First-principles data

We ran PBEsol on Sc$_{6}$Ru$_{4}$FeCo [P4/mmm] ([100] axis strained by +3%, remaining dimensions unchanged) and found that its net moment is 0.12 μB/atom.

When ordered La$_{3}$MnIn$_{0.5}$Ga$_{0.5}$S$_{7}$ [P3] ((0001)-layered antiferromagnetic order) is calculated with LDA, the net moment is 0.00 μB/atom.

We ran PBEsol on MnRuRhGe [F$\bar{4}$3m] (-2% biaxial strain parallel to (001)) and found that its net moment is 1.00 μB/atom.

When Na$_{2}$FeBr$_{4}$ [Cmmm] (parallel spins) is calculated with HSE06, the net moment is 0.57 μB/atom.